Calculated properties

Mg3Fe3O8 (space group R-3m) was studied in r2SCAN+U, where its nearest neighbours (Fe–O) equals 1.84 Å and its nearest neighbours (Mg–O) equals 2.02 Å.
AlPdScLi (space group F4̄3m, cubic) was studied in DFT-r2SCAN, where its absorption of a small sphere in water (400 to 700 nm) equals 14 μm²/μm³ and its absorption of a small sphere in water (700 to 1350 nm) equals 8.2 μm²/μm³.
Within DFT-r2SCAN, Zn₅CuNi (space group P4/mmm, tetragonal) is found to have a unscreened plasma energy of free electrons of 8.17 eV, a least unscreened plasma energy over polarisations of 7.80 eV, a lowest plasmon of 12.57 eV, a plasmonic quality −ε1/ε2 at 633 nm of 1.3, a sunlight absorbed by an opaque piece of 23 % and a daylight through a 10 nm film of 35 %.
Within DFT-r2SCAN, the 151Eu Mössbauer effect in MgEuGe (space group Pnma, orthorhombic) is found to have an isomer shift against EuF3 (Eu) of -8.5 mm/s, a quadrupole coupling (Eu) of 8.56 mm/s, a field gradient Vzz (Eu) of 6.81 ×10²¹ V/m² and a field gradient's asymmetry (Eu) of 0.25.
Within r2SCAN+rVV10, La₂Sb₅ (space group P2₁/m, monoclinic) is found to have a states at Fermi level with spin-orbit coupling of 0.04 per eV per atom.
ReMgPb₂O₆ (space group Fm3̄m, cubic) was studied in DFT-r2SCAN, where its highest NQR line (O) equals 0.164 MHz.
CsYGeI6 (space group P312) was studied in r2SCAN+rVV10, where its mean Bader basin volume (Cs) equals 40.9 Å³, its mean Bader basin volume (Y) equals 15.9 Å³, its mean Bader basin volume (Ge) equals 19.2 Å³ and its mean Bader basin volume (I) equals 52.8 Å³.
Mg₅BaSb₄ (space group P3̄m1, trigonal) was studied in r2SCAN+rVV10 shifted to the HSE06 gap, where its calculated onset above band gap equals 0.98 eV, its onset of direct absorption at 10 per μm equals 2.22 eV, its direct absorption at 589 nm equals 8.0 per μm and its efficiency of an ideal solar cell 0.5 μm thick by direct absorption equals 9.3 %.
AuPd₃Ca₄ (space group Pmm2, orthorhombic) was studied in DFT-r2SCAN, where its elastic constant (C11) equals 67.5 GPa, its elastic constant (C12) equals 44.1 GPa, its elastic constant (C13) equals 33.1 GPa, its elastic constant (C22) equals 82.1 GPa, its elastic constant (C23) equals 48.7 GPa and its elastic constant (C33) equals 89.2 GPa.
Within DFT-r2SCAN, RhNiLaGe₂ (space group P4/nmm, tetragonal) is found to have a states at the Fermi level per eV per atom of its element (La 5d) of 0.50, a states at the Fermi level per eV per atom of its element (La 4f) of 0.054, a states at the Fermi level per eV per atom of its element (Ni 3d) of 0.39, a states at the Fermi level per eV per atom of its element (Rh 4d) of 0.30, a states at the Fermi level per eV per atom of its element (Ge 4s) of 0.032 and a states at the Fermi level per eV per atom of its element (Ge 4p) of 0.24.
Within r2SCAN+rVV10, BiKrF₇ (space group P2₁/c, monoclinic) is found to have a calculated least direct gap with spin-orbit coupling of 3.26 eV.
CaZr2Ir3 (space group P4/mmm) was studied in DFT-r2SCAN, where its elastic constant (C11) equals 157 GPa, its elastic constant (C12) equals 126 GPa, its elastic constant (C13) equals 108 GPa, its elastic constant (C33) equals 190 GPa, its elastic constant (C44) equals 54.6 GPa and its elastic constant (C66) equals 66.2 GPa.